{"compound": "Au4In", "space_group": "I4/m, tetragonal", "method": "HISS+SOC", "computed E_gap [eV]": 0.00}
{"compound": "Nb5MoCo4", "space_group": "P4/mmm, tetragonal", "system": "(001) in-plane biaxial strain of -1.5%", "method": "r2SCAN", "lattice constant a [Å]": 3.148, "unit-cell edge length c [Å]": 14.44, "mass per unit volume [g/cc]": 9.236, "avg. NN distance r_NN [Å]": 2.641, "shortest Nb–neighbor distance in the first coordination shell [Å]": 2.606, "longest Nb bond length in the first coordination shell [Å]": 3.150}
{"compound": "CeAuOS", "space_group": "Cmme, orthorhombic", "system": "+3.6% shear, axes [010] and [001]", "method": "OFR2", "remark": "doubtful: the cells may be in different spin or electronic states, so their differences needn't come from the stated change", "density of states within about 0.2 eV of the Fermi energy [states/eV per atom]": 0.660, "spin polarization ratio near the Fermi energy [%]": 73.54, "maximum local spin moment [Bohr magnetons]": 0.785}
{"compound": "MnMoPtNi", "space_group": "Pmmm, orthorhombic", "method": "MACE-MPA-0 (machine-learned potential)", "polycrystalline shear modulus in the Voigt-Reuss-Hill approximation [GPa]": 104.4, "modulus of elasticity (Hill average) [GPa]": 267.6, "polycrystalline Poisson's ratio ν (Hill average)": 0.281, "longitudinal sound velocity v_l (polycrystalline) [km/s]": 5.262, "transverse elastic wave velocity in the polycrystal [km/s]": 2.902, "elastic-constant Debye temperature T_D [K]": 403.8}
{"compound": "barium magnesium tantalate (Ba3MgTa2O9)", "space_group": "P-3m1, trigonal", "system": "under 9 GPa pressure", "method": "HSE06", "conduction-band effective mass [mₑ]": 0.64}
{"compound": "Ba3In2As2P2", "space_group": "Cm, monoclinic", "system": "(001) in-plane biaxial strain of -0.75%", "method": "SOGGA", "total energy per atom referenced to zero strain [meV atom⁻¹]": 0.908, "mean in-plane normal stress in the tension-positive convention [GPa]": -0.610}
{"compound": "ZrPt6Al", "space_group": "P4/mmm, tetragonal", "method": "EAM (force field)", "frequency of the lowest Γ-point optical mode (negative values denote imaginary frequencies) [cm^-1]": 55.21}
{"compound": "Cd4SSe2Te", "space_group": "P-4m2, tetragonal", "system": "-1% strain applied along the [001] axis", "method": "r2SCAN", "atomic volume [A^3/atom]": 29.4}
{"compound": "Cd4PbS3Te2", "space_group": "Cm, monoclinic", "method": "r2SCAN", "⟨d_NN⟩ (Pb site, 4-fold coordination) [Å]": 3.034}
{"compound": "LaYFe2CSi2", "space_group": "Cm, monoclinic", "system": "+2.4% strain applied along the [010] axis", "method": "SevenNet-0 (machine-learned potential)", "total energy per atom referenced to zero strain [meV atom⁻¹]": 3.403, "σ (uniaxial, tension positive) [GPa]": 2.811}
{"compound": "FeCo2Ni", "space_group": "I-4m2, tetragonal", "method": "r2SCAN", "enthalpy of formation [eV atom⁻¹]": -0.06}
{"compound": "Ru2Pt2PdMn2Ni", "space_group": "C2/m, monoclinic", "method": "r2SCAN", "remark": "doubtful", "atomic volume [A^3/atom]": 13.8}
{"compound": "V4Ta5", "space_group": "I4/mmm, tetragonal", "method": "PET-OMat-S (machine-learned potential)", "enthalpy of formation [eV atom⁻¹]": 0.04}
{"compound": "antiperovskite Li3SeH", "system": "(111) in-plane biaxial strain of +1%", "method": "HSE06", "atomic volume [A^3/atom]": 12.2}
{"compound": "Hg3Zn4Te7", "space_group": "R3m", "system": "R3m order with 43% unlike pairs", "method": "HSE06", "computed minimum direct band gap [eV]": 0.898}
{"compound": "Mg2ZnSe2Te", "space_group": "I-4m2, tetragonal", "method": "GW (G0W0@r2SCAN)", "computed E_gap [eV]": 3.18}
{"compound": "PtMoO4", "space_group": "P-1, triclinic", "method": "PET-MAD-S 1.6 (machine-learned potential)", "atomic volume [A^3/atom]": 10.9}
{"compound": "C3H7NO2", "space_group": "P-1, triclinic", "system": "under 1 GPa pressure", "method": "LDA", "computed minimum direct band gap [eV]": 5.515}
{"compound": "Zr5Rh4Co", "space_group": "P4/mmm, tetragonal", "method": "PBEsol+DMFT", "max. long-lived d moment (PM state) [Bohr magnetons]": 0.482, "largest instantaneous d-shell magnetic moment [Bohr magnetons]": 1.494, "quasiparticle mass renormalization": 1.206}
{"compound": "Nb3W4Mo", "space_group": "I4/mmm", "method": "PBEsol", "density of states within about 0.4 eV of the Fermi energy [states/eV per atom]": 0.517}
{"compound": "pyrite-type lead dioxide", "space_group": "Pa-3, cubic", "system": "+3% strain applied along the [001] axis", "method": "LDA", "total energy per atom referenced to zero strain [meV atom⁻¹]": 4.768, "σ (uniaxial, tension positive) [GPa]": 3.961}
{"compound": "Hf2VSe4Te2", "space_group": "Cm, monoclinic", "method": "LDA", "net spin moment [μB/atom]": 0.15}
{"compound": "CrIrGa", "space_group": "P3m1, trigonal", "method": "PBEsol", "remark": "doubtful; without LO-TO splitting", "highest phonon wavenumber at q = 0 (without LO–TO splitting) [cm^-1]": 265}
{"compound": "Pt2Mo-type VNi2", "system": "+1.5% shear, axes [010] and [100]", "method": "MEAM (force field)", "remark": "doubtful: it relaxed to a cell whose proportions differ from the given one's by over 8%", "total energy per atom referenced to zero strain [meV atom⁻¹]": 1.115, "stress in shear [GPa]": 1.958}